First-principles data

Formula	Space group	Functional	Calculated density [g/cc]	avg. NN distance r_NN [Å]	Cell parameter a [Å]	Cell length b [Å]	Unit cell dimension c [Å]	β (conventional cell) [deg]
ZrNbV4	Cm	r²SCAN	6.820	2.647	10.35	10.16	8.750	124.8